Simulation summary

[r2SCAN meta-GGA] Au3Zn13 (Amm2), neutral Au on the Zn site (site 4 of 7), 32-atom cell, Au-rich: defect formation enthalpy ΔHf = -0.6 eV
[r2SCAN meta-GGA] CsGdS2 (R-3m), neutral missing Gd atom, 28-atom cell, from the pure elements: defect formation enthalpy ΔHf = 10.7 eV
[MACE-MPA-0 (machine-learned potential)] CoGaRuTa (F-43m), neutral Ru on the Co site, 32-atom cell, from the pure elements: defect formation enthalpy ΔHf = -0.5 eV
[r²SCAN+SOC] Au3Nb13 (Amm2), neutral Au on the Nb site (site 2 of 7), 32-atom cell, Nb-rich (remark: doubtful: it includes the strain energy of another functional's geometry): defect formation enthalpy ΔHf = 0.4 eV
[r²SCAN+SOC] N4V3W3 (P4mm), neutral missing N atom (site 1 of 4), 40-atom cell, from the pure elements (remark: doubtful: it includes the strain energy of another functional's geometry): defect formation enthalpy ΔHf = 2.1 eV
[PET-MAD-S 1.6+D3(BJ) (machine-learned potential)] Ca4Te3Se (Pm-3m), neutral Te-on-Se antisite, 32-atom cell, from the pure elements: defect formation enthalpy ΔHf = 0.5 eV
[r²SCAN+D3(BJ)-ATM] La4O7Rh (C2/m), neutral interstitial La, 36-atom cell, from the pure elements (remark: doubtful: it includes the strain energy of another functional's geometry): defect formation enthalpy ΔHf = -1.9 eV
[HSE06 hybrid DFT] O7WY3 (C222_1), neutral Y on the W site, 44-atom cell, from the pure elements (remark: doubtful: it includes the strain energy of another functional's geometry): defect formation enthalpy ΔHf = -6.0 eV
[r2SCAN meta-GGA] CoNi9Pd2 (P4/mmm), neutral missing Pd atom, 48-atom cell, from the pure elements: defect formation enthalpy ΔHf = 1.7 eV
[r²SCAN+rVV10] CuGaMn4Se8 (I-4m2), neutral Ga on the Mn site, 28-atom cell, from the pure elements (remark: doubtful: it includes the strain energy of another functional's geometry): defect formation enthalpy ΔHf = 0.7 eV
[SevenNet-l3i5 (machine-learned potential)] NbNi4Rh (F-43m), neutral missing Ni atom, 24-atom cell, from the pure elements: defect formation enthalpy ΔHf = 0.8 eV
[r2SCAN meta-GGA] Nb7Rh (R-3m), neutral missing Rh atom, 32-atom cell, Nb-rich: defect formation enthalpy ΔHf = 2.8 eV
[r2SCAN meta-GGA] CSnTi3 (Cmcm), neutral missing Sn atom, 30-atom cell, from the pure elements: defect formation enthalpy ΔHf = 3.1 eV
[r2SCAN meta-GGA] MoN3Zr2 (C2/m), neutral missing Zr atom (site 1 of 2), 36-atom cell, from the pure elements: defect formation enthalpy ΔHf = 3.8 eV
[vdW-DF2] Ni3CuAl2 (Cmmm), neutral Ni vacancy (next to 6 Al, 2 Cu and 4 Ni), 36-atom cell, from the pure elements (remark: doubtful: it includes the strain energy of another functional's geometry): defect formation enthalpy ΔHf = 0.8 eV
[DFT-LDA] CsAgSe4 (P212121), neutral Se vacancy (next to 2 Ag and 1 Se), 24-atom cell, from the pure elements (remark: doubtful: it includes the strain energy of another functional's geometry): defect formation enthalpy ΔHf = 1.0 eV